We ran rev-vdW-DF2//r²SCAN+rVV10 on 1,3-dimethylimidazol-2-ylidene adsorbed on hydroxylated monoclinic HfO2(-111), with 2.3 terminal OH and 2.3 bridging OH per nm² (undissociated, 0.76 molecules/nm²) (remark: not checked against measurements) and found that its adsorption energy (negative if bound) is -1.61 eV.
We ran binary-encounter-Bethe (BEB) theory on Hartree-Fock orbitals with an ωB97M-V threshold on gaseous Hf(tBu)(OMe)3 (name: (tert-butyl)trimethoxohafnium) (remark: not checked against measurements; Hartree-Fock's electronic state may differ from DFT's) and found that its ionization rate constant K_iz for Maxwellian electrons at T_e = 2 eV is 7.3e-16 m³/s, its ionization rate constant K_iz for Maxwellian electrons at T_e = 3 eV is 5.2e-15 m³/s, its ionization rate constant K_iz for Maxwellian electrons at T_e = 5 eV is 3.3e-14 m³/s and its ionization rate constant K_iz for Maxwellian electrons at T_e = 10 eV is 1.8e-13 m³/s.
We ran transition-state theory on rev-vdW-DF2//r²SCAN+rVV10 on the reaction RuO4 → RuO3* + O* at a full inhibitor layer of 1-hexyne (bound by BuCCH → C6H9* + ½ H2; 6.1 per nm²) on clean Cu(111) (1.48 nm² supercell, gas pressure 10 Pa) (remark: not checked against measurements; each molecule is taken to wait as the bound ion; from a constrained structure, not a true saddle; the adsorbed precursor is ionized, so this holds only at about one per cell; the inhibitors move aside, over an unknown barrier; the rate leaves out the wait in a deeper state, so may be far too fast; the top may be a constrained point on the way into the layer; with estimated vibrations) and found that its base-10 logarithm of the per-site net rate in s⁻¹ at 150 °C, assuming no competing reactions is -7.1, its base-10 logarithm of the per-site net rate in s⁻¹ at 250 °C, assuming no competing reactions is -5.6 and its base-10 logarithm of the per-site net rate in s⁻¹ at 350 °C, assuming no competing reactions is -4.6.
We ran r²SCAN on wurtzite AlN with Li on 12.5% of the cation sites and Ta on 12.5% of the cation sites (stress-free, one quasi-random Al36Li6Ta6N48 cell) (remark: the same calculation in r2SCAN+rVV10 missed its lab check; the gap is narrow, which makes responses unsure) and found that its thickness-mode electromechanical coupling coefficient kt² is 7.4 %.
When an In atom (neighbours O at 2.07, 2.16, 2.18, 2.20 and 2.52 Å; H at 1.86 Å; nearest metal Ga at 3.01 Å; 1.86 Å from the defect) at an O vacancy holding one H (charge -1; as H on metal; the missing O was bonded to 3 In; nearest metals In at 1.9 Å, In at 2.0 Å, In at 2.2 Å, Zn at 3.0 Å and In at 3.1 Å) in amorphous-phase InGaZnO4 is calculated with LAK ΔSCF on r²SCAN geometries (remark: not checked against measurements; a learned potential made the glass; it may ionize in a larger cell; metals trap two of the electrons, and in HSE06 such forms are almost never as stable as charge +1; without the cell's charged background, about 0.2 eV higher per unit of positive charge), the In 3d core-level shift (CLS) from the mean In binding energy in the pristine film is -0.08 eV.
When gaseous Mo(CO)(CNMe)⁻ (doublet, anion of: carbonyl(methyl isocyanide)molybdenum) is calculated with r²SCAN-D4//ωB97X-D3(BJ), the electronic energy difference E(quartet) − E(doublet) is 0.37 eV.
We ran PBE0-D3(BJ)//ωB97X-D3(BJ) on gas-phase Pt(OH)2 fragmentation yielding Pt(OH) and OH (remark: not checked against measurements; a ground state's spin is unsure) and found that its bond dissociation energy (BDE) at 0 K is 3.51 eV.
We ran r²SCAN + T-matrix and Boltzmann transport on an interstitial Si atom in cubic diamond (C) (neutral charge state, spin moment 2 μ_B, defect density 1×10²⁰ cm⁻³) (remark: this method missed its lab check; leaves out scattering by the defect's spin or reorientation) and found that its κ_ph at 300 K for a 20 nm phonon-boundary scattering length is 56.6 W/(m·K), its κ_ph at 300 K for a 100 nm phonon-boundary scattering length is 135 W/(m·K) and its κ_ph at 300 K for a 1000 nm phonon-boundary scattering length is 247 W/(m·K).
When the reaction H(g) + Cl* → HCl(g) (abstraction by a radical) at a surface Si atom on strained Si(001)-2x1:Cl (+1.5% in-plane, negative for compression) (periodic surface cell, 2.44 nm²) is calculated with transition-state theory on r²SCAN+rVV10 (remark: this method missed its lab check on barriers), the log10 r (r in s⁻¹ per free site), from the gas phase at 1 Torr and 400 °C is 4.6, the log10 r (r in s⁻¹ per free site), from the gas phase at 1 Torr and 600 °C is 4.9, the log10 r (r in s⁻¹ per free site), from the gas phase at 1 Torr and 800 °C is 5.2 and the log10 r (r in s⁻¹ per free site), from the gas phase at 1 Torr and 1000 °C is 5.4.
When the gas-phase reaction WO(NH2)4 → WO(NH2)3 + NH2 is calculated with PBE0-D3(BJ), the d_reactant(W-N), leaving ligand is 1.984 Å, the total Wiberg-Mayer bond index to the leaving ligand is 0.86, the relaxed force constant (1/compliance constant) of the scissile bond is 323 N/m, the Bader charge of the leaving ligand in the reactant is -0.53 e and the D_e to unrelaxed fragments is 405 kJ mol⁻¹.
When an O atom (in C12H29HfO4; bonded to H, C and Hf; donating an H bond to O) of reacted Hf(OiPr)4 (turned into C12H29HfO4 (with H from the slab, on O)) on (101) surface of α-cristobalite SiO2 with a single-silanol density of 4.9 nm⁻² (θ = 0.61 nm⁻²) is calculated with PBEsol ΔSCF on r²SCAN+rVV10 geometries (remark: its lab check passed, but had no case like this; other products may be lower), the O 1s binding energy (referenced to the vacuum level of the adsorbate-free surface, calibrated to one measured line) is 538.40 eV and the XPS chemical shift of O 1s from the substrate component is 0.45 eV.
We ran HSE06 ΔSCF on r²SCAN+rVV10 geometries on an O atom (bonded to C and Hf) of intact adsorbed Hf(OMe)4 on hydroxylated α-Al2O3(0001), with 15.3 bridging OH per nm² (coverage 0.73 per nm²) (remark: not checked against measurements) and found that its O 1s core-level shift with respect to O bound to C and Hf in gaseous hafnium tetramethoxide is -2.45 eV.
When an interstitial O2 molecule in amorphous In-Ga-Zn oxide (In:Ga:Zn = 3:1:2) (at a site beside a void where it rests at charge 0 as a triplet O2 molecule, with O bonded to no metal, and O bonded to no metal) is calculated with HISS (remark: a learned potential made the glass; not checked against measurements, and a related check on crystals missed; one site in one model), the effective correlation energy U is 0.54 eV.
We ran optB88-vdW//rev-vdW-DF2 on the bond scission of adsorbed SiF3 that gives SiF2* and F* on ruthenium (0001) (remark: not checked against measurements) and found that its Δ_rE for separately adsorbed species is 0.75 eV.
We ran GGA-PBEsol on diffusion of the Si self-interstitial along the (211) twin boundary in C11b WSi2 (remark: not checked against measurements) and found that its migration barrier E_m, [1-20] direction is 1.03 eV, its migration barrier E_m, [21-5] direction is 1.03 eV, its migration barrier along the easiest direction, referenced to bulk is 0.60 eV and its migration barrier in the easiest direction minus the bulk's, plus the segregation energy is -3.84 eV.
When B2/NbSi2(10-12) (Si-terminated) is calculated with rev-vdW-DF2 (remark: this method missed its lab check), the formation energy ΔE_f with respect to gaseous BH3 and H2 is -1.62 eV.
When an interstitial C atom in zinc-blende Si0.5Ge0.5 (#216) (an ordered alloy, charge +1, spin 1/2, about C2v symmetry, nucleus: Si with 4 Ge at 2.39 to 2.40 Å, 9.17 Å from the atom with the most spin, mean of 4 alike) is calculated with PBEsol on HSE06 geometries (remark: sensitive to the k-mesh), the ∫(ρ↑ − ρ↓) dV over the atom's Voronoi cell is 0.004 electrons.
We ran transition-state theory on HSE06-D3(BJ)//r²SCAN+rVV10 on the reaction WF6 → WF5* + F* at a full inhibitor layer of acetylacetone (enol) (bound by Hacac + NH2* → C5H7O2* + NH3; 3.4 per nm²), less one molecule per cell, on amorphous Si3N4 with surface densities of 4.3 NH2 and 4.3 NH per nm² (1.16 nm² supercell, gas pressure 10 Pa) (remark: not checked against measurements; a product has no bond to the surface, and might desorb; a surface atom is drawn up, over an unknown barrier; an unconfirmed saddle; its edge-sharing tetrahedra may be unusually reactive; one patch of a glass that a learned potential made; the slab has a lower form; with estimated vibrations) and found that its base-10 logarithm of the per-site net rate in s⁻¹ at 250 °C, assuming no competing reactions is -12.5, its base-10 logarithm of the per-site net rate in s⁻¹ at 400 °C, assuming no competing reactions is -9.5 and its base-10 logarithm of the per-site net rate in s⁻¹ at 550 °C, assuming no competing reactions is -7.6.
When BaGe3 (#194) (relaxed using the r2SCAN functional) is calculated with HSE, the ballistic conductance per unit area across the (0001) plane is 0.665 ×10¹⁵ S/m², the ballistic conductance per unit area across the (10-10) plane is 0.184 ×10¹⁵ S/m², the ballistic conductance per unit area across the (11-20) plane is 0.191 ×10¹⁵ S/m² and the ballistic conductance per unit area across the (10-11) plane is 0.553 ×10¹⁵ S/m².
When an oxygen–beryllium divacancy (V(O)–V(Be)) in wurtzite BeO (#186) (energetically preferred configuration in each charge state) is calculated with HSE (remark: not checked against measurements), the relaxation volume of the defect with charge -2, electron chemical potential at the VBM is 2.4 Å3, the ΔV_rel (q = -2, E_F = E_C) is -13.6 Å3, the dE_f/dε_∥ ((001) biaxial strain, tension positive, charge state -2, E_F = E_VBM) is -155 meV/% and the linear coefficient of E_f(ε) for uniaxial stress in the [100] direction, ε > 0 in tension, charge state -2, ε_F at the VBM is -58 meV/%.
We ran transition-state theory on rev-vdW-DF2//r²SCAN+rVV10 (no better than guessing on published processes) on the initial uptake of (benzene)(1,3-cyclohexadiene)ruthenium after the inhibitor acetylacetone (enol) (100 Pa; a layer with a one-molecule gap in each cell wherever it stays) on adsorbate-free Ru(0001) against model SiOCH (methylated a-SiO2, 2.8 Si-bound CH3 and 1.4 OH per square nanometre) (at 10 Pa precursor) (remark: this method missed its lab check on sticking probabilities; first steps on ideal surfaces, not a film's selectivity; one patch of a glass that a learned potential made; the limits are for a further step that takes 1 s or no time; the slab may have a lower form; this approach missed its lab check on selectivity; uptake on Ru(0001) is rough; uptake on SiOCH may be too low) and found that its lower bound on log10 of the ratio of uptake rates, Ru(0001) to SiOCH, at 150 °C is 6.7, its lower bound on log10 of the ratio of uptake rates, Ru(0001) to SiOCH, at 250 °C is 3.8, its lower bound on log10 of the ratio of uptake rates, Ru(0001) to SiOCH, at 350 °C is 3.4, its upper limit of log10(R_Ru(0001)/R_SiOCH) for uptake at 150 °C is 14.4, its upper limit of log10(R_Ru(0001)/R_SiOCH) for uptake at 250 °C is 15.4 and its upper limit of log10(R_Ru(0001)/R_SiOCH) for uptake at 350 °C is 16.1.
When gaseous CdO (name: cadmium monoxide) is calculated with binary-encounter-Bethe (BEB) theory on Hartree-Fock orbitals with an ωB97M-V threshold (remark: not checked against measurements; spin-contaminated), the total electron-impact ionization cross section at the peak is 5.64 Å² and the electron energy at the peak of the ionisation cross section is 90 eV.
We ran r²SCAN+rVV10 on a single Mo adatom on the Ta(110) surface whose outermost layer is one-quarter Ga (remark: the added element's arrangement is assumed) and found that its shortest adatom–Ta bond length at the saddle point of the hop with the lowest activation energy is 2.41 Å, its height above the topmost atom of the clean surface at the saddle point of the lowest-barrier hop is 1.78 Å, its Bader charge at the saddle point of the lowest-barrier hop is -0.34 e and its adatom local spin magnetic moment, magnitude, by Hirshfeld analysis at the saddle of the minimum-barrier hop is 1.00 μ_B.
We ran HSE on interstitial C in wurtzite AlN (P63mc) (charge +3, spin 1/2, about C3v symmetry, nucleus: Al with 4 N at 1.86 to 2.01 Å, 2.45 Å from the atom with the most spin, mean of 3 alike) (remark: this charge is never the stable one; a lower, rearranged state exists; the isotropic part lacks core polarization) and found that its isotropic component of the aluminum-27 hyperfine interaction is 21.2 MHz and its axial part b of the aluminum-27 hyperfine interaction (A∥ = A_iso + 2b) is -0.71 MHz.
We ran r²SCAN on a free-standing 0.63 nm thick (110) film of RhAl (Pm-3m) (3 atomic layers, 300 K, current along [001]) (remark: not checked against measurements) and found that its G_ball/W is 6.77 G₀/nm, its conductance per unit cross-section in the ballistic limit is 0.830 ×10¹⁵ S/m², its ratio of ballistic conductance per cross-sectional area to that of the bulk is 1.77 and its σ/σ_bulk (same constant τ) is 1.35.
When the reaction Ni(EtCp)* → Ni* + (EtCp)* on Ni(111) is calculated with rev-vdW-DF2 (remark: this method missed its lab check; the saddle has no imaginary mode on a rigid slab; DFT didn't follow the whole path), the E_TS − E_IS, with the adsorbed reactant as initial state is 0.63 eV.
When diamond-structure Si (Fd-3m) in which C replaces 0.463% of the atoms (N_C = 2.3×10²⁰ cm⁻³) (neutral dopants on a regular lattice, r2SCAN cell of the dopant-free crystal, SOC off) is calculated with TASK on r²SCAN geometries (remark: not checked against measurements), the M_rms·V_cell for dopant scattering of electrons (q = 0.39 Å⁻¹, states 0.00 eV from E_c) is 42 eV Å³.
When the reaction HCN* → CH* + N* on Al/Co-terminated CoAl(110) is calculated with optB88-vdW//rev-vdW-DF2 (remark: the same calculation in rev-vdW-DF2 missed its lab check), the E_TS − E_IS, with the adsorbed reactant as initial state is 1.55 eV and the apparent activation energy relative to the gas-phase reactant is -0.62 eV.
When the reaction CH3CCH2* → CH3CCH* + H* on W(110) is calculated with r²SCAN+rVV10//rev-vdW-DF2 (remark: not checked against measurements), the Δ_rE for separately adsorbed species is -1.57 eV.
When the reaction Si2Cl6* → 2 SiCl3* on Si-terminated hexagonal MoSi2(10-11) is calculated with RPBE//rev-vdW-DF2 (remark: not checked against measurements), the Δ_rE for separately adsorbed species is -0.30 eV.
When Ta single atom on pristine 1T-phase HfSe2 monolayer, free-standing is calculated with HSE06+rVV10 on r²SCAN+rVV10 geometries (remark: not checked against measurements), the barrier to cross the sheet from its landing position is 1.52 eV.
When the gas-phase reaction ReCl4 → ReCl3 + Cl is calculated with a collision-limit estimate on ωB97M-V//PBE0-D3(BJ) (remark: not checked against measurements; a ground state's spin is unsure), the log10(k∞,max/s⁻¹) at 200 °C is -16.6, the log10(k∞,max/s⁻¹) at 300 °C is -10.7 and the log10(k∞,max/s⁻¹) at 400 °C is -6.6.